{"formula": "monoclinic K4As2O7", "sg": "C2/c", "xc": "DFT (r2SCAN)", "electron effective mass [mₑ]": 0.53}